| Formula | Space group | System | Functional | Remark | Result | experiment |
|---|---|---|---|---|---|---|
| triclinic NbOIBr | P1 | - | DFT (PBEsol) | doubtful | average electron effective mass 1.04 m0 | - |
| rhombohedral Mo2Co3Cu | R-3m | - | HSEsol | - | magnetic moment 1.17 μB/atom | - |
| inverse Heusler Fe2CoSi | - | (001) plane strained biaxially by +0.75% | r2SCAN meta-GGA | without LO-TO splitting | maximum zone-center phonon frequency (no LO-TO splitting) 340 1/cm | - |
| monoclinic NaLa2RbTe4 | P2/m | - | r2SCAN meta-GGA | without LO-TO splitting | maximum zone-center phonon frequency (no LO-TO splitting) 151 1/cm | - |
| tetragonal ordered Mg0.5Cd0.5O | I-42d | - | MACE-MPA-0 (machine-learned potential) | - | elastic tensor component C44 50.65 GPa; VRH Poisson's ratio 0.353; v_L (polycrystal) 5.341 km s⁻¹; polycrystalline shear wave velocity 2.546 km s⁻¹; Θ_D (elastic) 350.3 K | - |
| cubic LiGaGe | F-43m | using the LiAlGe cell parameters | DFT (PBEsol) | - | density of states within about 0.2 eV of the Fermi energy 0.034 states/eV per atom | - |
| trigonal SrMgAl2Ge2 | P-3m1 | - | DFT (PBEsol) | - | ρ_0 × λ (∥ c) 40.23 10⁻¹⁶ Ω m² | - |
| tetragonal CrFeSe2 | P-4m2 | - | r2SCAN+rVV10 | not the ground state | density of states within about 0.2 eV of the Fermi energy 0.723 states/eV per atom; Fermi velocity averaged over the Fermi surface 2.722 10⁵ m/s; spin polarization around the Fermi energy 5.00 %; largest atomic spin magnetic moment 1.896 μB | - |
| orthorhombic W2IrNi | Pmm2 | uniaxial [100] strain of +3% | r2SCAN+SOC | doubtful | E_strained − E_unstrained 17.23 meV/atom | - |
| orthorhombic ordered ZnS0.4Se0.6 | Imm2 | uniaxial [010] strain of -2.4% | Stillinger-Weber (force field) | - | volume 21.5 Å^3/atom | - |
| monoclinic BaSrTeBr2 | P2/m | - | GLLB-SC | - | average electron effective mass 0.60 m0 | - |
| orthorhombic SrCaMg4Al2Sn2 | Amm2 | - | r2SCAN meta-GGA | without LO-TO splitting | maximum zone-center phonon frequency (no LO-TO splitting) 319 1/cm | - |
| tetragonal cadmium sulphide (CdS) | P42/mnm | -3.6% [110] uniaxial strain, lateral dimensions fixed | r2SCAN+D4 | - | relative permittivity ε_r (electronic contribution, averaged over directions) 5.181; orientationally averaged refractive index in the long-wavelength limit 2.276 | unstrained CdS (P63mc): electronic permittivity 5.26, refractive index 2.44 |
| TaRu2In | Fm-3m | - | HSE12s | doubtful | calculated lowest direct bandgap 0.630 eV | - |
| rhombohedral Ga3AlP2As2 | R3m | (11-20) plane strained biaxially by +1% | PET-MAD-S 1.6 (machine-learned potential) | - | volume 21.9 Å^3/atom | - |
| rhombohedral CdAl4As4Te | R3m | - | PET-OMat-S (machine-learned potential) | without LO-TO splitting | maximum zone-center phonon frequency (no LO-TO splitting) 359 1/cm | - |